{"formula": "phosphosilicate glass with one P to eight Si (modelled as Si32P4O74)", "case": "reaction P-O + H2S → P-SH + H-O of one molecule with one P-O bond, at one 1.58 Å bond picked as typical, with the attacked P bonded to 4 O, and the leaving O to 2 P at an angle of 132° to the bond", "xc": "PBE0-D3(BJ) on r2SCAN+rVV10 geometries", "remark": "the glass is a bond-switching model; the highest of 2 saddles; a higher saddle may lie on the way", "calculated E_g (Γ point, TS) [eV]": 5.49}
{"formula": "amorphous phase of HfAl2O5", "case": "reaction Hf-O + NH3 → Hf-NH2 + H-O of one molecule with one Hf-O bond, one representative scissile bond (2.07 Å), attacked Hf centre bound to 7 O, leaving-group O bound to 1 Al and 2 Hf at 109° and 114° to the scissile bond", "xc": "PBE0-D3(BJ) on r2SCAN+rVV10 geometries", "remark": "a learned potential made the glass", "calculated electronic gap of the cell at k = 0 before the gas molecule enters [eV]": 6.57}
{"formula": "amorphous phase of La2Si2O7", "case": "reaction La-O + HCl → La-Cl + H-O of one molecule with one La-O bond, for cleavage of one typical La–O bond of length 2.64 Å, La center bound to 8 O, departing O bound to 1 Si and 3 La, angles at O of 94°, 98° and 113° to the bond", "xc": "PBE0-D3(BJ) on r2SCAN+rVV10 geometries", "remark": "a learned potential made the glass; the molecule falls apart with no barrier; the attacked bond doesn't fully break", "calculated Γ-point electronic gap of the cell in the reaction's final state [eV]": 6.97}